Calculated properties

| Crystal | Symmetry | System | Theory | Result | measured |
|---|---|---|---|---|---|
| Ca2RuO4 | Pbca | bands: r2scan, kelvin: 600 | r2SCAN+DMFT on the frontier bands at 600 K, paramagnetic | band gap in the paramagnetic state (frontier-band DMFT) 1.8 eV; long-time local moment m_z (frontier-band DMFT, PM phase) 2 Bohr magnetons | - |
| VO2(M1) | P21/c | bands: r2scan, kelvin: 600 | r2SCAN+DMFT on the frontier bands at 600 K, paramagnetic | band gap in the paramagnetic state (frontier-band DMFT) 0.0 eV | VO2 (P21/c): band gap 0.6 eV (298 K) |